Relaxed structures from a DFT study of these cases:
- a C vacancy with added 4 H near the interface of nitrided SiO2 on the polar faces of 4H-SiC
- a C vacancy near the interface of nitrided SiO2 on the polar faces of 4H-SiC

They can include metastable forms and reference structures, such as a clean host or a free molecule. Learned potentials proposed many of the starting structures, and made any amorphous part.

A periodic cell (C82H7N13O62Si122, charge +4), relaxed in r2SCAN:
286
Lattice="11.0972 0 0 -0.4268 11.089 0 -0.4669 -0.38 26.8402" pbc="T T T"
C 8.001 0.723 0.528
C 3.281 7.269 0.629
C 0.248 7.935 0.639
C 2.037 2.075 0.703
C 6.338 6.526 0.724
C 10.14 2.957 0.779
C 1.227 5.062 0.849
N 5.024 1.401 0.91
N 8.409 8.805 0.882
N 5.427 9.595 0.851
N 2.475 10.281 0.932
N 10.563 10.99 0.892
N 7.11 3.632 0.957
N 4.205 4.296 0.962
N 9.261 5.846 1
Si 7.131 10.043 1.217
Si 1.594 0.357 1.337
Si 9.736 1.162 1.279
Si 6.701 1.925 1.322
Si 3.768 2.601 1.333
Si 5.053 7.903 1.262
Si 2.021 8.613 1.317
Si 10.07 9.326 1.277
Si 4.166 10.796 1.335
Si 0.773 3.337 1.404
Si 8.791 4.149 1.408
Si 5.851 4.784 1.419
Si 2.953 5.503 1.41
Si 8.076 7.103 1.389
Si -0.141 6.245 1.45
C 1.601 0.395 3.237
C 9.709 1.149 3.196
C 6.735 1.881 3.221
C 3.733 2.612 3.24
C 5.009 7.787 3.168
C 2.023 8.509 3.2
C 10.157 9.248 3.196
C 7.158 10.042 3.161
C 4.171 10.756 3.231
C 0.762 3.35 3.28
C 8.853 4.108 3.284
C 5.874 4.845 3.288
C 2.899 5.579 3.28
C -0.1 6.303 3.305
C 7.995 7.072 3.268
Si 6.313 0.168 3.837
Si 6.724 8.32 3.839
Si 3.74 9.034 3.837
Si 8.861 10.511 3.823
Si 3.309 0.896 3.86
Si 0.319 1.627 3.863
Si 8.431 2.375 3.867
Si 5.445 3.107 3.876
Si 2.468 3.843 3.892
Si 10.566 4.576 3.908
Si 7.575 5.341 3.905
Si 4.6 6.075 3.882
Si 1.611 6.799 3.885
Si 9.713 7.552 3.892
Si 0.746 9.765 3.853
C 6.331 0.163 5.736
C 3.743 9.024 5.746
C 8.871 10.493 5.74
C 3.317 0.895 5.76
C 0.323 1.627 5.767
C 8.447 2.372 5.767
C 5.454 3.111 5.773
C 2.463 3.854 5.78
C 10.574 4.591 5.796
C 7.579 5.34 5.792
C 4.599 6.078 5.777
C 1.611 6.81 5.787
C 9.711 7.554 5.788
C 6.717 8.297 5.755
C 0.757 9.751 5.763
Si 4.203 10.763 6.314
Si 1.607 0.398 6.351
Si 9.716 1.127 6.379
Si 6.745 1.886 6.38
Si 3.745 2.628 6.38
Si 0.758 3.356 6.397
Si 8.861 4.105 6.392
Si 5.874 4.839 6.403
Si 2.897 5.576 6.397
Si -0.103 6.321 6.405
Si 8.001 7.06 6.404
Si 5.02 7.79 6.389
Si 2.043 8.524 6.38
Si 10.146 9.271 6.402
Si 7.163 10.012 6.373
C 4.227 10.774 8.204
C 1.612 0.389 8.272
C 9.718 1.115 8.271
C 6.746 1.892 8.275
C 3.738 2.632 8.265
C 0.752 3.35 8.291
C 8.855 4.113 8.272
C 5.866 4.84 8.303
C 2.891 5.575 8.286
C -0.1 6.339 8.295
C 8.005 7.06 8.307
C 5.013 7.785 8.297
C 2.055 8.533 8.333
C 10.156 9.279 8.316
C 7.161 10.005 8.285
Si 2.526 10.284 8.668
Si -0.091 -0.089 8.945
Si 8.006 0.644 8.911
Si 5.032 1.427 8.862
Si 2.051 2.106 8.892
Si 10.107 2.854 8.864
Si 7.16 3.621 8.92
Si 4.162 4.347 8.937
Si 1.181 5.106 8.895
Si 9.296 5.825 8.933
Si 6.299 6.558 8.936
Si 8.445 8.779 8.929
Si 5.449 9.503 8.859
Si 3.323 7.27 8.954
Si 0.331 8.049 8.964
H 2.992 10.543 10.176
C 5.023 1.563 10.741
C 10.071 2.842 10.72
C 7.963 0.625 10.819
C 2.039 2.084 10.771
C 7.159 3.63 10.819
C 1.163 5.109 10.768
C 9.292 5.82 10.842
C 6.296 6.555 10.844
C 8.45 8.771 10.832
C 5.367 9.45 10.791
C -0.12 -0.075 10.868
C 4.153 4.345 10.853
C 3.317 7.174 10.87
C 0.339 8.056 10.886
H 5.342 10.495 11.148
H 4.721 0.645 11.245
Si 0.699 3.356 11.185
Si 6.721 1.926 11.438
Si 9.667 1.166 11.462
Si 3.686 2.658 11.482
Si 8.867 4.085 11.459
Si 5.869 4.823 11.495
Si 2.835 5.484 11.531
Si -0.118 6.276 11.53
Si 8.006 7.044 11.463
Si 10.146 9.292 11.527
Si 7.209 9.985 11.477
Si 4.992 7.666 11.56
Si 3.545 10.033 11.61
H 1.931 10.538 11.609
Si 1.389 0.606 11.723
Si 2.025 8.267 11.662
C 0.691 3.305 12.913
C 6.631 1.869 13.289
C 7.976 7.048 13.32
C 7.062 9.988 13.325
C 4 10.638 13.34
C 9.671 1.167 13.355
C 3.654 2.59 13.38
C 8.864 4.038 13.374
C 5.879 4.815 13.4
C 10.083 9.302 13.423
C 2.797 5.473 13.464
C -0.157 6.236 13.471
C 4.941 7.697 13.456
C 1.918 8.405 13.503
C 1.484 0.448 13.639
Si 6.188 0.144 13.907
Si 2.17 3.713 13.936
Si 10.673 4.381 13.942
Si 0.268 1.865 14.014
Si 8.346 2.345 13.952
Si 5.389 3.113 14.017
Si 7.63 5.32 13.958
Si 9.644 7.567 14.01
Si 6.681 8.245 14.006
Si 8.762 10.545 13.974
Si 3.257 0.885 14.05
Si 4.528 5.92 14.102
Si 3.634 8.903 14.057
Si 1.518 6.662 14.195
Si 0.665 9.714 14.177
C 0.676 3.332 15.248
H 6.691 8.277 15.482
N 6.229 0.375 15.642
O 3.599 0.947 15.645
O 8.318 2.157 15.578
O 7.909 5.442 15.561
O 8.489 10.709 15.589
O 4.537 5.656 15.725
N 9.469 7.754 15.707
O 3.468 8.88 15.661
N 5.349 3.083 15.762
N 1.596 6.728 15.94
N 0.711 9.378 15.893
Si 7.846 0.714 16.21
Si 5.02 1.446 16.315
H 0.66 3.321 16.336
Si 2.098 8.37 16.401
Si 8.936 6.301 16.486
O 10.302 5.414 16.734
Si 4.994 4.473 16.782
Si 10.429 8.742 16.772
Si 0.556 6.201 17.256
O 6.104 5.15 17.748
O 7.798 0.817 17.776
O 3.881 3.896 17.835
O 8.165 6.776 17.784
O -0.014 7.643 17.774
O 4.883 1.492 17.919
O 2.566 8.332 17.91
O 9.7 9.67 17.858
Si 6.828 6.339 18.583
O 1.127 5.605 18.656
O 5.892 7.651 18.735
O 0.252 0.623 18.826
Si 3.962 2.56 18.774
O 2.487 1.948 18.951
Si 9.967 10.465 19.248
Si 7.556 0.366 19.311
Si 2.432 8.816 19.441
O 5.974 10.315 19.378
O 2.032 10.378 19.377
Si 1.692 0.707 19.573
O 8.96 -0.228 19.796
Si 5.49 8.81 19.802
O 7.409 5.81 19.982
O 7.361 1.733 20.142
O 10.12 6.194 20.143
Si 0.656 6.334 20.076
O 3.904 8.751 20.083
O 4.592 2.792 20.227
O 1.386 7.798 20.159
O -0.423 9.795 20.58
Si 8.785 5.503 20.782
O 8.902 3.879 20.877
O 1.401 0.841 21.174
O 6.206 8.413 21.189
Si 7.887 2.701 21.346
O 1.187 5.578 21.411
Si 5.105 2.612 21.747
Si 0.186 10.66 21.837
O 6.52 3.381 21.916
O 5.403 1.067 22.163
O 7.583 10.409 22.162
O 8.592 6.128 22.256
O 8.621 1.825 22.501
Si 6.594 9.198 22.529
O 10.517 0.045 22.793
O 3.966 3.135 22.756
O 1.243 9.888 22.805
Si 8.959 0.32 22.99
Si 1.31 5.759 22.998
O 5.305 9.807 23.288
O 2.384 6.901 23.415
Si 5.262 0.236 23.541
Si 7.742 6.625 23.508
O 7.331 8.169 23.495
O 1.822 4.377 23.63
O 6.418 5.702 23.682
O -0.068 6.167 23.735
O 3.705 0.208 23.901
Si 3.193 3.657 24.054
Si 2.013 10.349 24.155
O 8.615 0.017 24.569
O 4.593 7.313 24.747
Si 3.001 7.536 24.743
O 6.12 0.89 24.784
O 4.21 4.676 24.811
Si 5.306 5.852 24.817
O 8.652 6.563 24.84
O 2.531 9.04 24.95
O 1.49 0.117 25.145
O 2.678 2.519 25.09
Si 10.138 6.055 25.062
O -0.042 2.173 25.196
O 8.27 2.393 25.34
Si 7.594 0.89 25.473
O 10.005 4.489 25.468
Si 1.431 1.651 25.655
Si 9.743 2.921 25.787
O 2.531 6.69 26.113
O -0.247 7.185 26.108
O 6.149 5.88 26.212
H 0.805 4.679 26.599

A periodic cell (C82H7N13O62Si122, charge +2), relaxed in r2SCAN:
286
Lattice="11.0972 0 0 -0.4268 11.089 0 -0.4669 -0.38 26.8402" pbc="T T T"
C 7.979 0.708 0.532
C 2.018 2.066 0.704
C 6.338 6.522 0.743
C 3.28 7.294 0.678
C 0.203 7.957 0.67
C 10.122 2.946 0.783
N 4.999 1.385 0.909
C 1.21 5.066 0.85
N 8.368 8.792 0.873
N 5.4 9.574 0.852
N 2.444 10.257 0.93
N 10.536 10.978 0.885
N 7.088 3.616 0.959
N 4.188 4.292 0.961
N 9.243 5.831 0.998
Si 7.099 10.015 1.227
Si 1.569 0.331 1.334
Si 9.72 1.143 1.283
Si 6.676 1.911 1.325
Si 3.75 2.596 1.335
Si 5.023 7.859 1.252
Si 1.988 8.558 1.307
Si 10.039 9.295 1.269
Si 4.134 10.765 1.333
Si 0.757 3.339 1.401
Si 8.77 4.143 1.407
Si 5.836 4.785 1.416
Si 2.94 5.521 1.403
Si -0.165 6.257 1.442
Si 8.043 7.084 1.385
C 1.57 0.385 3.233
C 9.675 1.139 3.197
C 6.704 1.867 3.226
C 3.708 2.601 3.243
C 4.989 7.779 3.181
C 1.986 8.502 3.213
C 10.117 9.245 3.194
C 7.125 10.033 3.168
C 4.139 10.741 3.23
C 0.738 3.343 3.277
C 8.822 4.095 3.285
C 5.849 4.835 3.292
C 2.878 5.569 3.279
C -0.129 6.295 3.301
C 7.974 7.065 3.27
Si 6.279 0.149 3.842
Si 0.288 1.613 3.848
Si 6.692 8.305 3.838
Si 3.707 9.011 3.829
Si 0.712 9.743 3.838
Si 8.831 10.492 3.821
Si 3.282 0.879 3.853
Si 8.401 2.36 3.865
Si 5.421 3.097 3.875
Si 2.448 3.837 3.884
Si 10.537 4.57 3.892
Si 7.55 5.337 3.902
Si 4.578 6.071 3.883
Si 1.583 6.787 3.873
Si 9.682 7.546 3.884
C 6.288 0.15 5.747
C 3.706 9.012 5.748
C 0.716 9.741 5.748
C 8.831 10.485 5.745
C 3.286 0.884 5.76
C 0.286 1.62 5.75
C 8.409 2.358 5.772
C 5.429 3.102 5.781
C 2.441 3.842 5.785
C 10.534 4.58 5.783
C 7.549 5.332 5.795
C 4.573 6.073 5.786
C 1.576 6.784 5.768
C 9.68 7.545 5.784
C 6.687 8.29 5.763
Si 1.566 0.382 6.323
Si 4.161 10.745 6.338
Si 9.682 1.113 6.369
Si 6.708 1.867 6.389
Si 3.726 2.61 6.372
Si 0.719 3.35 6.351
Si 8.822 4.091 6.382
Si 5.845 4.835 6.405
Si 2.87 5.573 6.391
Si -0.138 6.31 6.382
Si 7.97 7.058 6.401
Si 4.986 7.795 6.397
Si 1.995 8.501 6.353
Si 10.109 9.264 6.39
Si 7.124 10.005 6.384
C 1.571 0.394 8.231
C 4.172 10.757 8.232
C 9.692 1.103 8.269
C 6.709 1.873 8.296
C 3.72 2.619 8.294
C 0.703 3.365 8.265
C 8.818 4.095 8.268
C 5.838 4.833 8.31
C 2.869 5.576 8.292
C -0.145 6.313 8.273
C 7.971 7.053 8.309
C 4.977 7.795 8.314
C 1.982 8.495 8.252
C 10.115 9.269 8.309
C 7.119 10.003 8.301
Si 1.992 2.134 8.714
Si 2.459 10.226 8.7
Si 10.066 2.838 8.844
Si -0.111 -0.104 8.928
Si 7.986 0.633 8.925
Si 5.012 1.379 8.916
Si 7.125 3.605 8.925
Si 4.138 4.349 8.945
Si 1.154 5.116 8.869
Si 9.254 5.809 8.918
Si 6.26 6.562 8.941
Si 3.268 7.302 8.937
Si 0.279 8.019 8.927
Si 8.401 8.779 8.934
Si 5.407 9.517 8.928
H 2.598 1.215 10.154
H 2.584 10.15 10.154
C 10.09 2.817 10.702
C 1.164 5.073 10.741
C 8.004 0.634 10.836
C 5.055 1.426 10.84
C 2.122 1.953 10.828
C 7.147 3.615 10.829
C 9.248 5.786 10.829
C 6.248 6.568 10.847
C 8.389 8.781 10.841
C -0.075 -0.119 10.864
C 4.142 4.347 10.869
C 3.233 7.32 10.872
C 0.216 7.953 10.855
C 5.354 9.525 10.859
Si 0.71 3.318 11.124
Si 8.863 4.06 11.438
Si 7.973 7.044 11.448
Si 9.716 1.134 11.454
Si 6.755 1.904 11.463
Si 3.78 2.631 11.539
Si 5.872 4.838 11.493
Si 2.83 5.538 11.51
Si -0.159 6.223 11.494
Si 4.957 7.775 11.518
Si 10.093 9.251 11.501
H 1.613 9.852 11.506
Si 7.115 10.011 11.48
H 3.192 -0.039 11.551
Si 1.837 8.316 11.633
Si 4.295 10.87 11.613
Si 1.502 0.369 11.762
C 0.788 3.254 12.853
C 9.746 1.152 13.349
C 6.712 1.874 13.338
C 8.004 7.043 13.312
C 3.721 2.592 13.424
C 8.921 4.03 13.352
C 5.918 4.821 13.404
C 2.831 5.481 13.441
C -0.118 6.217 13.448
C 4.971 7.712 13.434
C 10.127 9.285 13.414
C 7.126 9.998 13.368
C 1.962 8.422 13.469
C 4.187 10.704 13.464
C 1.599 0.382 13.648
Si 2.236 3.714 13.903
Si -0.356 4.355 13.877
Si 7.678 5.315 13.94
Si 6.309 0.156 14.033
Si 0.356 1.826 13.959
Si 8.432 2.347 13.954
Si 5.464 3.124 14.042
Si 9.679 7.551 13.99
Si 6.709 8.247 13.997
Si 3.697 8.952 13.991
Si 8.822 10.534 13.979
Si 3.374 0.879 14.112
Si 4.564 5.945 14.078
Si 1.568 6.671 14.161
Si 0.712 9.684 14.176
C 0.742 3.305 15.185
O 7.966 5.418 15.549
H 6.713 8.24 15.476
O 8.45 2.19 15.589
O 3.479 8.915 15.604
O 8.594 10.736 15.608
O 3.688 0.982 15.717
O 4.552 5.666 15.708
N 9.514 7.737 15.694
N 6.361 0.425 15.755
N 5.426 3.11 15.789
N 1.636 6.735 15.916
N 0.738 9.373 15.895
Si 7.988 0.763 16.255
H 0.706 3.306 16.272
Si 5.119 1.481 16.369
Si 2.14 8.378 16.365
Si 8.995 6.277 16.464
O 10.365 5.396 16.718
Si 5.021 4.5 16.772
Si -0.635 8.728 16.765
Si 0.609 6.2 17.24
O 6.125 5.185 17.738
O 7.984 0.886 17.823
O 3.909 3.92 17.834
O 8.234 6.748 17.771
O 0.023 7.631 17.769
O 2.615 8.339 17.876
O 9.735 9.648 17.869
O 4.974 1.546 17.974
Si 6.883 6.355 18.561
O 1.165 5.607 18.652
O 5.977 7.691 18.693
O 0.303 0.607 18.816
Si 4.006 2.597 18.793
O 2.542 1.948 18.959
Si 7.645 0.392 19.328
O 6.05 10.348 19.331
Si 10.019 10.448 19.251
Si 2.491 8.818 19.408
O 2.088 10.381 19.361
Si 1.741 0.703 19.569
O 9.025 -0.239 19.837
Si 5.562 8.844 19.761
O 7.441 5.813 19.962
O 3.975 8.77 20.029
O 10.151 6.21 20.138
Si 0.692 6.344 20.07
O 1.452 7.8 20.132
O 7.418 1.743 20.172
O 4.617 2.859 20.248
O -0.359 9.776 20.572
Si 8.811 5.526 20.783
O 8.93 3.901 20.898
O 6.272 8.446 21.147
O 1.434 0.833 21.166
Si 7.924 2.718 21.379
O 1.201 5.605 21.417
Si 5.125 2.635 21.767
Si 0.22 10.652 21.838
O 6.551 3.388 21.94
O 5.415 1.08 22.146
O 8.578 6.166 22.236
O 7.582 10.446 22.179
O 8.667 1.844 22.525
Si 6.606 9.212 22.515
O 10.532 0.035 22.77
O 3.978 3.135 22.772
O 1.269 9.886 22.806
Si 8.982 0.33 23.012
Si 1.297 5.774 23.017
O 5.285 9.804 23.226
O 2.356 6.92 23.438
Si 5.267 0.234 23.519
Si 7.723 6.628 23.504
O 7.33 8.182 23.483
O 1.823 4.377 23.607
O 6.391 5.718 23.658
O -0.102 6.142 23.727
O 3.711 0.227 23.878
Si 3.187 3.666 24.064
Si 2.034 10.351 24.163
O 8.643 0.014 24.583
O 4.59 7.322 24.719
O 6.141 0.857 24.758
O 4.206 4.681 24.806
Si 5.299 5.865 24.827
O 8.626 6.54 24.823
Si 2.991 7.525 24.785
O 2.57 9.057 24.947
O 1.495 0.125 25.126
O 2.659 2.525 25.086
Si 10.119 6.058 25.082
O -0.059 2.162 25.194
O 8.257 2.377 25.341
Si 7.598 0.869 25.492
O 9.98 4.475 25.455
Si 1.417 1.651 25.663
Si 9.727 2.917 25.796
O 2.511 6.695 26.11
O -0.288 7.15 26.109
O 6.148 5.862 26.202
H 0.787 4.692 26.6

A periodic cell (C82H7N13O62Si122, charge +2), relaxed in r2SCAN:
286
Lattice="11.0972 0 0 -0.4268 11.089 0 -0.4669 -0.38 26.8402" pbc="T T T"
C 7.979 0.7 0.535
C 2.019 2.058 0.704
C 6.34 6.512 0.745
C 3.281 7.286 0.68
C 0.203 7.948 0.673
C 10.123 2.938 0.785
N 5.001 1.376 0.913
C 1.211 5.058 0.851
N 8.369 8.784 0.879
N 5.402 9.565 0.856
N 2.445 10.249 0.934
N 10.536 10.97 0.888
N 7.09 3.606 0.966
N 4.19 4.283 0.964
N 9.244 5.822 1.002
Si 7.099 10.007 1.231
Si 1.57 0.324 1.335
Si 9.72 1.135 1.285
Si 6.677 1.9 1.331
Si 3.752 2.588 1.337
Si 5.025 7.849 1.254
Si 1.989 8.549 1.309
Si 10.04 9.287 1.273
Si 4.136 10.756 1.335
Si 0.758 3.332 1.403
Si 8.772 4.133 1.413
Si 5.838 4.775 1.42
Si 2.942 5.512 1.405
Si -0.164 6.248 1.446
Si 8.044 7.074 1.389
C 1.57 0.378 3.236
C 9.673 1.131 3.199
C 6.704 1.856 3.233
C 3.71 2.591 3.244
C 4.992 7.768 3.184
C 1.988 8.492 3.216
C 10.118 9.237 3.198
C 7.125 10.024 3.176
C 4.14 10.73 3.234
C 0.74 3.337 3.277
C 8.825 4.086 3.291
C 5.852 4.825 3.296
C 2.88 5.558 3.282
C -0.127 6.285 3.305
C 7.976 7.055 3.273
Si 6.277 0.139 3.849
Si 0.285 1.611 3.846
Si 6.696 8.295 3.842
Si 3.71 9 3.827
Si 0.714 9.734 3.838
Si 8.832 10.485 3.826
Si 3.284 0.871 3.853
Si 8.401 2.352 3.872
Si 5.422 3.088 3.881
Si 2.448 3.825 3.89
Si 10.54 4.56 3.902
Si 7.553 5.327 3.907
Si 4.58 6.059 3.886
Si 1.585 6.775 3.875
Si 9.685 7.537 3.888
C 0.277 1.622 5.743
C 6.284 0.138 5.766
C 3.287 0.874 5.759
C 8.406 2.35 5.779
C 5.428 3.091 5.783
C 2.443 3.827 5.786
C 10.541 4.569 5.793
C 7.554 5.323 5.799
C 4.576 6.059 5.787
C 1.581 6.769 5.774
C 9.686 7.537 5.788
C 6.691 8.28 5.766
C 3.711 8.997 5.751
C 0.722 9.733 5.75
C 8.832 10.478 5.751
Si 1.554 0.396 6.3
Si 2 8.482 6.34
Si 4.154 10.732 6.334
Si 9.681 1.11 6.375
Si 6.705 1.861 6.401
Si 3.725 2.599 6.388
Si 0.727 3.339 6.384
Si 8.828 4.083 6.393
Si 5.851 4.822 6.407
Si 2.875 5.551 6.394
Si -0.135 6.299 6.392
Si 7.976 7.048 6.405
Si 4.994 7.777 6.399
Si 10.112 9.256 6.392
Si 7.127 9.992 6.392
C 1.554 0.403 8.19
C 9.69 1.104 8.275
C 6.703 1.857 8.308
C 3.731 2.598 8.287
C 0.729 3.337 8.28
C 8.826 4.088 8.278
C 5.849 4.819 8.31
C 2.875 5.55 8.287
C -0.131 6.306 8.284
C 7.983 7.046 8.312
C 4.989 7.773 8.313
C 2.003 8.478 8.272
C 10.122 9.264 8.311
C 7.117 9.992 8.307
C 4.147 10.73 8.282
Si 2.408 10.237 8.524
Si -0.115 -0.1 8.916
Si 7.987 0.626 8.93
Si 4.997 1.373 8.927
Si 2.028 2.099 8.867
Si 10.09 2.84 8.863
Si 7.132 3.592 8.931
Si 4.15 4.321 8.942
Si 1.161 5.091 8.884
Si 9.267 5.803 8.927
Si 6.279 6.542 8.943
Si 3.298 7.25 8.945
Si 0.286 8.014 8.934
Si 8.41 8.771 8.94
Si 5.412 9.485 8.939
H 1.928 10.608 10.044
H 2.207 9.839 10.233
C 2.04 2.124 10.748
C 10.087 2.838 10.721
C 8.005 0.626 10.84
C 5.002 1.363 10.84
C 7.145 3.598 10.835
C 1.166 5.111 10.758
C 9.278 5.804 10.839
C 6.288 6.547 10.846
C 8.431 8.787 10.845
C -0.028 -0.093 10.858
C 4.17 4.299 10.86
C 3.31 7.163 10.868
C 0.307 8.021 10.863
C 5.368 9.485 10.861
Si 0.714 3.367 11.17
H 2.765 9.469 11.249
H 2.961 -0.028 11.518
Si 9.721 1.157 11.458
Si 6.731 1.884 11.464
Si 3.717 2.607 11.485
Si 8.867 4.067 11.451
Si 5.877 4.82 11.493
Si 2.861 5.468 11.508
Si -0.125 6.26 11.506
Si 8.001 7.049 11.453
Si 4.991 7.72 11.519
Si 10.148 9.287 11.507
Si 7.136 10.001 11.483
Si 1.994 8.216 11.615
Si 4.29 10.805 11.611
Si 1.508 0.627 11.692
C 0.731 3.316 12.902
C 6.688 1.877 13.331
C 8.005 7.056 13.316
C 9.728 1.17 13.355
C 3.692 2.599 13.396
C 8.902 4.049 13.37
C 5.91 4.826 13.404
C 2.828 5.483 13.449
C 4.974 7.71 13.434
C 1.973 8.445 13.441
C 10.124 9.31 13.408
C 7.115 10.004 13.367
C 4.147 10.705 13.438
C -0.123 6.248 13.46
C 1.578 0.437 13.606
Si 2.211 3.729 13.922
Si -0.381 4.388 13.926
Si 7.665 5.33 13.948
Si 6.287 0.163 14.016
Si 0.33 1.863 13.983
Si 8.409 2.361 13.954
Si 5.433 3.129 14.024
Si 9.679 7.578 13.99
Si 6.708 8.252 14
Si 3.698 8.952 13.986
Si 8.812 10.551 13.977
Si 3.342 0.903 14.091
Si 4.559 5.947 14.083
Si 0.714 9.724 14.129
Si 1.566 6.691 14.155
C 0.727 3.326 15.233
H 6.71 8.251 15.479
O 8.412 2.195 15.588
O 7.955 5.453 15.556
O 3.491 8.923 15.598
O 8.571 10.744 15.604
N 6.328 0.42 15.739
O 3.662 0.98 15.697
O 4.554 5.678 15.714
N 9.506 7.776 15.692
N 5.395 3.111 15.775
N 1.638 6.765 15.909
N 0.747 9.405 15.856
Si 7.955 0.764 16.247
H 0.711 3.308 16.322
Si 5.089 1.482 16.355
Si 2.141 8.41 16.354
Si 8.983 6.319 16.465
O 10.354 5.439 16.717
Si -0.625 8.769 16.743
Si 5.018 4.504 16.77
Si 0.605 6.235 17.23
O 6.133 5.181 17.731
O 7.946 0.883 17.816
O 3.911 3.931 17.841
O 8.22 6.785 17.773
O 0.032 7.674 17.752
O 9.754 9.692 17.849
O 2.607 8.386 17.868
O 4.947 1.544 17.96
O 1.16 5.636 18.641
Si 6.874 6.36 18.559
O 5.951 7.682 18.702
O 0.294 0.643 18.834
Si 4.003 2.605 18.794
O 2.532 1.975 18.977
Si 10.018 10.472 19.245
Si 7.63 0.39 19.324
O 6.037 10.345 19.338
Si 2.479 8.842 19.406
O 2.08 10.408 19.373
Si 1.733 0.729 19.586
O 9.014 -0.24 19.822
Si 5.545 8.842 19.767
O 7.44 5.811 19.955
O 3.958 8.78 20.034
O 10.146 6.216 20.133
Si 0.687 6.361 20.065
O 1.439 7.82 20.124
O 7.414 1.743 20.17
O 4.63 2.853 20.245
O -0.365 9.795 20.567
Si 8.809 5.526 20.778
O 8.931 3.9 20.893
O 1.427 0.849 21.183
O 6.256 8.442 21.152
Si 7.925 2.717 21.376
O 1.2 5.621 21.41
Si 5.13 2.632 21.767
Si 0.216 10.658 21.841
O 6.554 3.388 21.942
O 5.421 1.078 22.15
O 8.575 6.163 22.232
O 7.582 10.44 22.173
O 8.667 1.84 22.521
Si 6.604 9.21 22.517
O 10.528 0.029 22.779
O 3.98 3.131 22.768
O 1.266 9.885 22.803
Si 8.977 0.325 23.01
Si 1.297 5.775 23.012
O 5.289 9.804 23.237
O 2.358 6.918 23.439
Si 5.266 0.234 23.523
Si 7.722 6.625 23.502
O 7.332 8.179 23.481
O 1.823 4.373 23.592
O 6.39 5.716 23.659
O -0.1 6.137 23.728
O 3.709 0.225 23.874
Si 3.185 3.663 24.057
Si 2.034 10.348 24.16
O 8.632 0.009 24.58
O 4.591 7.319 24.726
O 6.134 0.86 24.766
O 4.202 4.679 24.802
Si 5.298 5.86 24.829
O 8.626 6.533 24.821
Si 2.992 7.522 24.787
O 2.571 9.054 24.945
O 1.496 0.121 25.126
O 2.655 2.525 25.081
Si 10.119 6.052 25.082
O -0.06 2.156 25.196
O 8.256 2.372 25.344
Si 7.594 0.866 25.494
O 9.98 4.47 25.456
Si 1.417 1.647 25.662
Si 9.726 2.911 25.799
O 2.51 6.693 26.112
O -0.29 7.143 26.112
O 6.147 5.851 26.204
H 0.789 4.687 26.601
